Computed values

| formula | system | method | remark | vacuum-aligned HOMO level of the starting slab [eV] | vacuum-referenced lowest unoccupied eigenvalue of the slab prior to the step [eV] | change Δp in the outward component of the cell's electric dipole moment from the starting surface to the activated complex [e Å] | transition-state Hirshfeld charge of the reacting nitrogen atom [e] |
|---|---|---|---|---|---|---|---|
| amorphous Si₃N₄ with surface concentrations [F] = 4.3 nm⁻² and [NH] = 4.3 nm⁻² | etch step (*N)3SiF + H2O(g) → (*N)2SiF(OH) + *NH (H2O breaking the Si-N back bond), fourfold-coordinated Si, initially 1.58 Å from F and 1.73/1.77/1.80 Å from its N neighbors, 1.80 Å bond dissociates, 1.16 nm² simulation cell | r2SCAN+rVV10 | one patch of a glass that a learned potential made; one site of one small amorphous model; the surface is metastable, as it has a lower form | -6.24 | -2.20 | 0.03 | -0.37 |